At the r²SCAN+rVV10 level, a Cl atom (in Cl2P; bonded to P, and to Ir of the surface) of reacted PCl3 (split into Cl2P (on Ir and O) and Cl (on Ir)) on Ir(111) with one fcc-bound O atom per four top-layer Ir atoms (2×2 periodicity) (θ = 0.98 nm⁻²) (remark: other products may be lower) shows a bond length Cl-P of 2.18 Å, a bond length Cl-Ir (to the surface) of 2.45 Å and a height above the adsorbate-free surface's top heavy atom of 1.2 Å.